DFT results

Calculations on intermetallic Th$_{7}$Os$_{3}$ in No. 186 with r2SCAN yield a magnetic moment of 0.0 μB/atom.
Calculations on zircon-type CrYO$_{4}$ with r2SCAN+U yield a magnetic moment of 0.2 μB/atom.
Calculations on Na$_{2}$ZrSe$_{3}$ (sodium zirconium selenide) in No. 12 with r2SCAN+rVV10 yield a magnetic moment of 0.0 μB/atom.
Calculations on Tl$_{2}$Se$_{5}$ (thallium selenide) in No. 12 with r2SCAN+rVV10 yield a magnetic moment of 0.0 μB/atom.
Calculations on BaCoO$_{2}$ (barium cobalt oxide) in No. 152 with r2SCAN+rVV10 yield a magnetic moment of 0.0 μB/atom.
Calculations on Ba$_{7}$CrTi$_{20}$O$_{36}$ (barium chromium titanium oxide) in No. 1 with r2SCAN+U (remark: the magnetic order is undecided) yield a magnetic moment of 0.0 μB/atom.
With r2SCAN, we obtain for Tl$_{4}$V$_{2}$O$_{7}$ (thallium vanadium oxide) in No. 164 a magnetic moment of 0.0 μB/atom.
With r2SCAN, we obtain for Mn3Ge5 in P-4n2 a magnetic moment of 0.0 μB/atom.
With r2SCAN, we obtain for SmCuSb$_{2}$ (samarium copper antimonide) in No. 129 (remark: 4f moments left out) a magnetic moment of 0.0 μB/atom.
Calculations on Bi2SiO5 in Cmc21 with r2SCAN yield a magnetic moment of 0.0 μB/atom.
With HSE06, we obtain for La4AgO7 in P-1 (remark: the magnetic order is undecided) a magnetic moment of 0.0 μB/atom.
Calculations on Hg$_{5}$Te$_{4}$Se in No. 82 with r2SCAN+rVV10 yield a magnetic moment of 0.0 μB/atom.
Calculations on LaTaON2 in Fmmm with r2SCAN yield a magnetic moment of 0.0 μB/atom.
With r2SCAN, we obtain for intermetallic Rh$_{2}$Cu$_{3}$ in No. 166 a magnetic moment of 0.0 μB/atom.
With r2SCAN, we obtain for intermetallic CaTaRh$_{2}$ in No. 123 a magnetic moment of 0.0 μB/atom.
Calculations on LiCd2GaS4 in Pmn21 with r2SCAN yield a magnetic moment of 0.0 μB/atom.